## Ag₂In₂TeS₃ [#5]
Meep, on r2SCAN+rVV10 with the gap of HSE06 results
193 nm extinction ratio as a wire-grid polarizer: 32.3 dB
wire-grid polarizer transmittance at 193 nm: 25 %

## BaSrPtZn [#160]
Meep, on r2SCAN results
193 nm extinction ratio as a wire-grid polarizer: 4.3 dB
wire-grid polarizer transmittance at 193 nm: 19 %

## Zn7CrSn4N12 [Pmn21], gap: HSE06, wavelength: 193, period: 100, width: 30, height: 150
Meep, on r2SCAN with the gap of HSE06 results
193 nm extinction ratio as a wire-grid polarizer: 41.8 dB
wire-grid polarizer transmittance at 193 nm: 27 %

## Ca₆Pd₃RhO₁₂ [#2]
Meep, on r2SCAN with the gap of HSE06 results
193 nm extinction ratio as a wire-grid polarizer: 37.5 dB
wire-grid polarizer transmittance at 193 nm: 25 %

## LiBa4Ge2ON5 [P-1]
Meep, on r2SCAN with the gap of HSE06 results
193 nm extinction ratio as a wire-grid polarizer: 53.3 dB
wire-grid polarizer transmittance at 193 nm: 28 %

## MnSnN₂ [#33]
Meep, on r2SCAN with the gap of HSE06 results
193 nm extinction ratio as a wire-grid polarizer: 36.5 dB
wire-grid polarizer transmittance at 193 nm: 24 %

## CaYSbS [#160]
Meep, on r2SCAN results
193 nm extinction ratio as a wire-grid polarizer: 25.4 dB
wire-grid polarizer transmittance at 193 nm: 28 %

## NiTi₂O₅ [#63]
Meep, on r2SCAN with the gap of HSE06 results
193 nm extinction ratio as a wire-grid polarizer: 36.2 dB
wire-grid polarizer transmittance at 193 nm: 22 %

## AgCu₂TaSe₄ [#111]
Meep, on r2SCAN+rVV10 with the gap of HSE06 results
193 nm extinction ratio as a wire-grid polarizer: 38.3 dB
wire-grid polarizer transmittance at 193 nm: 28 %

## Pb₁₀Hf₃Sn₇O₃₀ [#146]
Meep, on r2SCAN+rVV10 with the gap of HSE06 results
193 nm extinction ratio as a wire-grid polarizer: 36.8 dB
wire-grid polarizer transmittance at 193 nm: 19 %

## Hg₃As₄O₈ [#14]
Meep, on r2SCAN+rVV10 with the gap of HSE06 results
193 nm extinction ratio as a wire-grid polarizer: 30.4 dB
wire-grid polarizer transmittance at 193 nm: 31 %

## Ti₃Ta₂V₄WO₂₀ [#35]
Meep, on r2SCAN+U with the gap of HSE06 results
193 nm extinction ratio as a wire-grid polarizer: 43.6 dB
wire-grid polarizer transmittance at 193 nm: 27 %

## Li₂Ba₆AgRe₃N₁₂ [#11], gap: own, wavelength: 193, period: 100, width: 30, height: 150
Meep, on r2SCAN with the gap of VASP's r2SCAN results
193 nm extinction ratio as a wire-grid polarizer: 46.5 dB
wire-grid polarizer transmittance at 193 nm: 28 %

## Cu₅ZnO₈ [#119]
Meep, on r2SCAN+U with the gap of HSE06 results
193 nm extinction ratio as a wire-grid polarizer: 3.8 dB
wire-grid polarizer transmittance at 193 nm: 21 %

## K₄Ba₂Y₂Se₆IBr [#6]
Meep, on r2SCAN with the gap of HSE06 results
193 nm extinction ratio as a wire-grid polarizer: 51.7 dB
wire-grid polarizer transmittance at 193 nm: 28 %

## Ac₂Ti₂O₇ [#62]
Meep, on r2SCAN with the gap of HSE06 results
193 nm extinction ratio as a wire-grid polarizer: 55.6 dB
wire-grid polarizer transmittance at 193 nm: 27 %

## MgPdF₆ [#148], gap: G0W0, wavelength: 193, period: 100, width: 30, height: 150
Meep, on r2SCAN with the gap of G₀W₀@r2SCAN results
193 nm extinction ratio as a wire-grid polarizer: 4.6 dB
wire-grid polarizer transmittance at 193 nm: 70 %

## Cu₃Ti₂Ta₂O₁₂ [#201], gap: own, wavelength: 193, period: 100, width: 30, height: 150
Meep, on r2SCAN with the gap of r2SCANh results
193 nm extinction ratio as a wire-grid polarizer: 41.5 dB
wire-grid polarizer transmittance at 193 nm: 29 %

## columbite-type NiV₂O₆ [#60]
Meep, on r2SCAN+U with the gap of HSE06 results
193 nm extinction ratio as a wire-grid polarizer: 30.2 dB
wire-grid polarizer transmittance at 193 nm: 28 %

## Ni₂CrWO₈ [#38]
Meep, on r2SCAN with the gap of HSE06 results
193 nm extinction ratio as a wire-grid polarizer: 49.7 dB
wire-grid polarizer transmittance at 193 nm: 28 %

## RbBa₄Zr₄N₈F [#139], gap: G0W0, wavelength: 193, period: 100, width: 30, height: 150
Meep, on r2SCAN with the gap of G₀W₀@r2SCAN results
193 nm extinction ratio as a wire-grid polarizer: 40.8 dB
wire-grid polarizer transmittance at 193 nm: 26 %

## Ga₂Ge₂S₇ [#36], gap: G0W0, wavelength: 193, period: 100, width: 30, height: 150
Meep, on r2SCAN with the gap of G₀W₀@r2SCAN results
193 nm extinction ratio as a wire-grid polarizer: 35.3 dB
wire-grid polarizer transmittance at 193 nm: 18 %

## CrVWO6 [P42nm]
Meep, on r2SCAN+U with the gap of HSE06 results
193 nm extinction ratio as a wire-grid polarizer: 39.7 dB
wire-grid polarizer transmittance at 193 nm: 27 %

## CuFe₂Se₃ [#62]
Meep, on r2SCAN with the gap of HSE06 results
193 nm extinction ratio as a wire-grid polarizer: 38.2 dB
wire-grid polarizer transmittance at 193 nm: 29 %

## Sb₈O₈BrCl₃F₄ [#6]
Meep, on r2SCAN+rVV10 with the gap of HSE06 results
193 nm extinction ratio as a wire-grid polarizer: 31.6 dB
wire-grid polarizer transmittance at 193 nm: 31 %

## GaAlSe₂Br₂ [#6]
Meep, on r2SCAN with the gap of HSE06 results
193 nm extinction ratio as a wire-grid polarizer: 37.2 dB
wire-grid polarizer transmittance at 193 nm: 21 %

## AcI2 [I4/mmm]
Meep, on r2SCAN results
193 nm extinction ratio as a wire-grid polarizer: 30.4 dB
wire-grid polarizer transmittance at 193 nm: 26 %

## Tl₂AgICl₂ [#65]
Meep, on r2SCAN with the gap of HSE06 results
193 nm extinction ratio as a wire-grid polarizer: 23.6 dB
wire-grid polarizer transmittance at 193 nm: 28 %

## Ni₂MnS₃ [#164]
Meep, on r2SCAN with the gap of HSE06 results
193 nm extinction ratio as a wire-grid polarizer: 35.4 dB
wire-grid polarizer transmittance at 193 nm: 27 %

## BaCa₆Pd₃O₁₂ [#5]
Meep, on r2SCAN with the gap of HSE06 results
193 nm extinction ratio as a wire-grid polarizer: 47.7 dB
wire-grid polarizer transmittance at 193 nm: 28 %

## Li₂ScZrSb₈O₁₅N [#5]
Meep, on r2SCAN+rVV10 with the gap of HSE06 results
193 nm extinction ratio as a wire-grid polarizer: 47.6 dB
wire-grid polarizer transmittance at 193 nm: 28 %

## LiMgPt₆ [#225]
Meep, on r2SCAN results
193 nm extinction ratio as a wire-grid polarizer: 16.0 dB
wire-grid polarizer transmittance at 193 nm: 26 %